At the PBEsol on r2SCAN geometries level, interstitial F atom at a coherent twin interface on the (10-12) plane of ruthenium (Ru) [No. 194] (remark: not checked against measurements) shows a segregation energy (on the lowest site in the fault, negative if bound) of -2.058 eV.

At the RPBE on rescaled rev-vdW-DF2 geometries level, a single Zn-for-Si substitution 0.6 Å under the mixed Co–Si termination of CoSi(100) (remark: the same calculation in rev-vdW-DF2 missed its lab check on pure metals) shows a segregation energy (from the like site 4.4 Å deep, negative if this site is favored) of -0.22 eV.

At the HSE06 on r2SCAN geometries (VASP) level, Ti on Si's site at the double Shockley stacking fault (6,2) on (0001) in SiC [P63mc] (4H polytype, Zhdanov numbers counted towards the Si face, charge 0) (remark: not checked against measurements) shows a segregation energy (on the site nearest the fault plane, negative if bound, from the bulk's cubic site) of 0.083 eV and a segregation energy (on the lowest site near the fault, negative if bound, from the bulk's cubic site) of 0.078 eV.

According to PBEsol on r2SCAN geometries, Mn substituting for Mo at the unstable stacking fault for 1/2[1-11] slip on (110) in molybdenum (Mo) [No. 229] (remark: not checked against measurements; this method finds another magnetic state) has a segregation energy (on the site nearest the fault plane, negative if bound) of -0.326 eV.

According to HSE06 on r2SCAN geometries (VASP), titanium replacing silicon at the intrinsic stacking fault on the (111) plane in silicon (Si) [No. 227] (defect charge of 0) (remark: not checked against measurements) has a segregation energy (on the site nearest the fault plane, negative if bound) of -0.084 eV.

According to r2SCAN (VASP), an interstitial lithium atom at a (110)-oriented antiphase boundary in gallium arsenide (GaAs) [No. 216] (after a lateral shift from the ideal structure, charge state +1) (remark: not checked against measurements) has a segregation energy (on the lowest site in the fault, negative if bound) of 0.040 eV and a segregation energy (on the lowest site near the fault, negative if bound) of -0.015 eV.

According to RPBE on r2SCAN geometries, beryllium replacing rhodium at the intrinsic stacking fault on the (111) plane in rhodium (Rh) [No. 225] (remark: not checked against measurements) has a segregation energy (on the site nearest the fault plane, negative if bound) of -0.161 eV.

According to PBEsol on r2SCAN geometries, Nb substituting for Au at the unstable stacking fault for 1/6[11-2] slip on (111) in gold (Au) [No. 225] (remark: not checked against measurements) has a segregation energy (on the site nearest the fault plane, negative if bound) of 0.128 eV and a segregation energy (on the lowest site near the fault, negative if bound) of 0.010 eV.